Computed values

formula, symmetry, system, theory, remark, work function [eV]
ScPd2Cu, I4/mmm, "(100) surface, 4.0 Å thick layer", DFT (LDA), -, 4.04
LaYPS, R3m, "(11-20) surface, 8.1 Å thick layer", DFT-r2SCAN, -, 2.77
Hf2NbTe2, I4/mmm, "sheet, 2L", DFT (LDA), -, 4.10
PdSn, P63/mmc, "(10-10) surface, 14.1 Å film", DFT-r2SCAN, -, 4.27
Y2Pt6Al, C2/m, "(001) surface, 6.0 Å film", DFT-PBEsol, -, 4.72
ScCuIn, P-62m, "(10-10) surface, 19.0 Å thick layer", DFT-PBEsol, -, 3.80
CaCu8As4, I4/m, "(101) surface, 10.7 Å thick layer", r2SCAN+rVV10, -, 4.96
MgScNi, P4/mmm, "(101) surface, 9.1 Å thick layer", HSEsol, -, 3.60
BaNiSi, -, "(001) film, ca. 8 Å thick, in the ordered crystal's own setting", DFT-PBEsol, -, 4.04
MgLa2, Cmcm, "(001) surface, 11.4 Å thick layer", r2SCAN+SOC, "doubtful: the cells may differ in a second way, such as a distortion that only some of them made, so their differences needn't come from the stated change", 3.16
NbAu2Ag, -, "(110) film, roughly 8 angstroms thick", WC, -, 4.57
Fe2Ir, C2/m, "(100) surface, 4.2 Å thick layer", DFT-HSE06, -, 4.22
LaPdBi2, -, "(101) film, around 8 Å in thickness, indices relative to the ordered structure's axes, outermost Bi exchanged for Sb", DFT-PBEsol, -, 4.25
LaPdNiSb2, P4/nmm, "(100) surface, 6.8 Å thick layer", DFT (LDA), -, 4.25
Nb2W, -, "(001) film, roughly 10 angstroms thick", DFT-r2SCAN, -, 3.86
BaSbAs, P3m1, "(11-20) surface, 9.6 Å thick layer", DFT-r2SCAN, -, 3.49